As3 Ga3 In1 Sb1 (Pm, No. 6) was studied in optB88-vdW (remark: doubtful: it includes the strain energy of another functional's geometry), where its ΔHf equals -0.2 eV/atom.
Within r²SCAN, Br1 Cd1 I5 K1 Sb1 (P1, No. 1) is found to have a ΔHf of -1.0 eV/atom.
Ba1 Ca1 N12 (Pm, No. 6) was studied in PBEsol, where its ΔHf equals -0.2 eV/atom.
Ge4 S3 Se1 Te4 (P3m1, No. 156) was studied in rVV10, where its ΔHf equals -0.1 eV/atom.
Cd1 Cl6 Cs2 Sr1 (Fm-3m, No. 225) was studied in optB88-vdW, where its ΔHf equals -2.2 eV/atom.
Bi2 S1 Sn2 Te4 (R3m, No. 160) was studied in r2SCAN+rVV10, where its ΔHf equals -0.3 eV/atom.
Within WC, Co5In3 (Im-3m) (remark: doubtful: it includes the strain energy of another functional's geometry) is found to have a ΔHf of 0.2 eV/atom.
Within PBEsol, Ga2 S1 Se2 (Cc, No. 9) is found to have a ΔHf of -0.6 eV/atom.
Within HSE06, Al1 N1 Sc3 (P63/mmc, No. 194) is found to have a ΔHf of -1.1 eV/atom.
Within PBEsol, Ba1 N1 Pt1 (P42/mmc, No. 131) is found to have a ΔHf of -0.7 eV/atom.
Within LAK, B1 C1 Hf2 (I41/amd, No. 141) is found to have a ΔHf of -0.7 eV/atom.
Within HSE06, As1 Cd1 Ga1 S1 (R3m, No. 160) is found to have a ΔHf of -0.6 eV/atom.
Within r2SCAN+D3(BJ), ZrPtS2Se2 (P3m1) is found to have a ΔHf of -1.1 eV/atom.
Within PET-OMat-S (machine-learned potential), Co3 Ga2 Ge1 (Cmmm, No. 65) is found to have a ΔHf of -0.2 eV/atom.
Ti2 V2 W1 (R-3m, No. 166) was studied in SevenNet-l3i5 (machine-learned potential), where its ΔHf equals -0.1 eV/atom.
Within LDA, Ga1 Mo1 Rh6 (P4/mmm, No. 123) is found to have a ΔHf of -0.3 eV/atom.